Calculated properties

Task: estimate the r²SCAN+rVV10 result for a surface O atom (bonded to Si, and to P of the adsorbate; 0.6 Å below the adsorbate-free surface's top heavy atom; one of 2 alike) beside the adsorbed product of the step O-H* + O-POCl2* → (O)2POCl* + HCl (earlier: POCl3 binds at O-H and loses Cl as HCl) on a-SiO2 (4.1 OH/nm²) (θ = 0.69 nm⁻²) (remark: one small patch, and a learned potential made the glass; the surface is metastable, as it has a lower form; the product may have lower forms).
Answer: r(O-Si) 1.65 angstrom and O(surface)-P(adsorbate) bond distance 1.56 angstrom